First-principles data

crystal	space group	case	method	result
CdSiMoO6	P312	+3.6% [1-100] uniaxial strain, lateral dimensions fixed	PBEsol	lowest zone-center optical phonon frequency (negative if imaginary) -43.19 cm-1; relative permittivity ε<sub>r</sub> (electronic contribution, averaged over directions) 5.481; directionally averaged long-wavelength refractive index 2.341
LiBaGaF6	P-31c	-	SevenNet-0+D3(BJ) (machine-learned potential)	lowest zone-center optical phonon frequency (negative if imaginary) 59.42 cm-1